compound, case, functional, remark, change in entropy from reactants to products at 298 K and 1 bar [J/(mol K)], zero-point energy correction to the reaction enthalpy [kJ mol⁻¹]
gas-phase ligand exchange Ti(N(CH3)2)3Cp + Al(CH3)3 → Ti(N(CH3)2)2(CH3)Cp + Al(N(CH3)2)(CH3)2, -, ωB97X-D3(BJ), -, -5.4, 3.7
formation of [Cu(SiH2Cl)(acac)Cl] from [Cu(acac)] and SiH2Cl2 by gas-phase oxidative addition, acac: acetylacetonate, ωB97X-D3(BJ), "a species has a lower, rearranged form; a species is a high-lying triplet, not what would really form", -129.7, -2.7
gas-phase reaction CoCp2 + Si(NH2)4 → Co(NH2)Cp + Si(NH2)3(cyclo[CHCHCHCHCH]), second reactant: a molecular model of an amino group; surface modeled: silicon nitride, ωB97X-D3(BJ), -, 65.7, -6.4